compound & symmetry & case & theory & remark & result \\
\hline
Bi$_{3}$(TeO$_{6}$)(BO$_{3}$) & P6$_{3}$, no. 173 & vacancy on the tellurium sublattice (V$_\text{Te}$) & r2SCAN with HSE06 band edges & - & trap level E$_{t}$ − E$_{v}$ (4-/6-) 1.93 eV; trap depth E$_{c}$ − E$_{t}$ (4-/6-) 2.10 eV \\
Al4(P2S6)3 & C2 & P vacancy, site 4c at 0.19 0.19 0.17 & r2SCAN+rVV10 with HSE06 band edges & further charges may be stable & trap level E$_{t}$ − E$_{v}$ (1+/0) 1.70 eV; trap depth E$_{c}$ − E$_{t}$ (1+/0) 1.51 eV; trap level E$_{t}$ − E$_{v}$ (0/1-) 1.76 eV; trap depth E$_{c}$ − E$_{t}$ (0/1-) 1.45 eV \\
zinc-blende CdTe & - & arsenic–chlorine defect pair (As$_\text{Te}$–Cl$_\text{Te}$) & DFT (r2SCAN) & the host may rearrange around As_Te–Cl_Te(+2) & trap level E$_{t}$ − E$_{v}$ (2+/0) -0.24 eV \\
Ag$_{2}$MgGeO$_{4}$ & I-4, no. 82 & vacancy on the silver sublattice (V$_\text{Ag}$), Wyckoff 2c, x = 0, y = 0.5, z = 0.25 & DD-RSH-CAM & further charges may be stable & trap level E$_{t}$ − E$_{v}$ (0/1-) 1.19 eV; trap depth E$_{c}$ − E$_{t}$ (0/1-) 2.21 eV \\
monoclinic HfO2 & P21/c & Lu on Hf's site next to Sn on Hf's site & DFT (r2SCAN) & - & trap level E$_{t}$ − E$_{v}$ (0/1-) 0.09 eV; trap level E$_{t}$ − E$_{v}$ (1-/3-) 4.01 eV \\
K$_{3}$AlAs$_{2}$ & P-1, no. 2 & substitutional germanium impurity at the arsenic site (Ge$_\text{As}$), Wyck. 2i, x/a = 0.3, y/b = 0.66, z/c = 0.81 & hybrid DFT (HSE06) & further charges may be stable & trap level E$_{t}$ − E$_{v}$ (0/1-) 0.72 eV; trap depth E$_{c}$ − E$_{t}$ (0/1-) 0.44 eV \\
wurtzite AlN & P6$_{3}$mc, no. 186 & sulfur–nitrogen defect pair (S$_\text{N}$–N$_\text{i}$) & hybrid DFT (HSE06) & the host may rearrange around S_N–N_i(+2) & trap level E$_{t}$ − E$_{v}$ (2+/1+) 1.37 eV; trap depth E$_{c}$ − E$_{t}$ (2+/1+) 4.22 eV \\
SrSnTeO$_{6}$ & P312, no. 149 & vacancy on the oxygen sublattice (V$_\text{O}$) & hybrid DFT (HSE06) & further charges may be stable & trap level E$_{t}$ − E$_{v}$ (2+/1+) 2.06 eV; trap depth E$_{c}$ − E$_{t}$ (2+/1+) 2.54 eV; trap level E$_{t}$ − E$_{v}$ (1+/0) 2.33 eV; trap depth E$_{c}$ − E$_{t}$ (1+/0) 2.26 eV \\
LaSiP$_{3}$ & P2$_{1}$/c, no. 14 & substitutional selenium impurity at the phosphorus site (Se$_\text{P}$), 4e (0.32, 0.71, 0.74) & DD-RSH-CAM & further charges may be stable & trap level E$_{t}$ − E$_{v}$ (1+/0) 1.19 eV; trap depth E$_{c}$ − E$_{t}$ (1+/0) 0.02 eV \\
HfZrO$_{4}$ & Pc, no. 7 & gallium–magnesium defect pair (Ga$_\text{Hf}$–Mg$_\text{Hf}$), alloy in an ordered configuration & PBE0 & the host may rearrange around Ga_Hf–Mg_Hf(+2); the host may rearrange around Ga_Hf–Mg_Hf(+1) & trap level E$_{t}$ − E$_{v}$ (2+/1+) 0.80 eV \\
R-Nb$_{2}$O$_{5}$ & C2/m, no. 12 & substitutional promethium impurity at the niobium site (Pm$_\text{Nb}$) & hybrid DFT (HSE06) & further charges may be stable; 4f levels left out & trap level E$_{t}$ − E$_{v}$ (0/2-) 1.83 eV; trap depth E$_{c}$ − E$_{t}$ (0/2-) 1.99 eV \\
Y3BiO3 & C2/m & O vacancy, site 4i at 0.34 0 0.99 & r2SCAN with HSE06 band edges & further charges may be stable & trap level E$_{t}$ − E$_{v}$ (0/1-) 0.29 eV; trap depth E$_{c}$ − E$_{t}$ (0/1-) 0.42 eV; trap level E$_{t}$ − E$_{v}$ (1-/2-) 0.44 eV; trap depth E$_{c}$ − E$_{t}$ (1-/2-) 0.27 eV \\